Computed values

Ti5Si3(0001) slab with Si/Ti termination and a CO adsorbate layer, slab area 1.44 × 10⁻¹⁴ cm² per cell by optB88-vdW//rev-vdW-DF2 (remark: not checked against measurements) -> average adsorption energy per adsorbate at a coverage of 2.8 nm⁻² (negative if bound) -2.14 eV, average adsorption energy per adsorbate at a coverage of 4.2 nm⁻² (negative if bound) -1.80 eV
an adlayer of chd on Al/Ru-terminated RuAl(110), 1.01 nm² cell, chd: 1,3-cyclohexadiene by rev-vdW-DF2 (remark: not checked against measurements) -> average adsorption energy per adsorbate at a coverage of 1.0 nm⁻² (negative if bound) -2.12 eV, average adsorption energy per adsorbate at a coverage of 2.0 nm⁻² (negative if bound) -2.17 eV, average adsorption energy per adsorbate at a coverage of 3.0 nm⁻² (negative if bound) -1.76 eV, average adsorption energy per adsorbate at a coverage of 3.9 nm⁻² (negative if bound) -1.33 eV
adlayer of tmeda on Al-terminated NiAl(100), 1.49 nm² cell, tmeda: tetramethylethylenediamine by RPBE//rev-vdW-DF2 (remark: not checked against measurements) -> average adsorption energy per adsorbate at a coverage of 0.7 nm⁻² (negative if bound) -0.27 eV, average adsorption energy per adsorbate at a coverage of 1.3 nm⁻² (negative if bound) -0.03 eV, average adsorption energy per adsorbate at a coverage of 2.7 nm⁻² (negative if bound) 0.13 eV
adlayer of AlCl on Al/Cu-terminated η2-CuAl(001) (axes b < c < a), slab area 1.23 × 10⁻¹⁴ cm² per cell by RPBE//rev-vdW-DF2 (remark: not checked against measurements) -> average adsorption energy per adsorbate at a coverage of 6.5 nm⁻² (negative if bound) -1.61 eV, average adsorption energy per adsorbate at a coverage of 8.1 nm⁻² (negative if bound) -1.46 eV
CO adlayer on Al-terminated Ni2Al3(10-11), slab area 1.21 × 10⁻¹⁴ cm² per cell by r2SCAN+rVV10//rev-vdW-DF2 (remark: not checked against measurements) -> average adsorption energy per adsorbate at a coverage of 0.8 nm⁻² (negative if bound) -1.64 eV, average adsorption energy per adsorbate at a coverage of 4.1 nm⁻² (negative if bound) -1.28 eV, average adsorption energy per adsorbate at a coverage of 5.8 nm⁻² (negative if bound) -1.18 eV, average adsorption energy per adsorbate at a coverage of 9.9 nm⁻² (negative if bound) -0.91 eV, average adsorption energy per adsorbate at a coverage of 12.4 nm⁻² (negative if bound) -0.81 eV
adlayer of cod on Al/Cu-terminated θ-CuAl2(101), 1.41 nm² cell, cod: 1,5-cyclooctadiene by optB88-vdW//rev-vdW-DF2 (remark: not checked against measurements; at best metastable in rev-vdW-DF2; a forced packing, past saturation) -> average adsorption energy per adsorbate at a coverage of 4.3 nm⁻² (negative if bound) -0.03 eV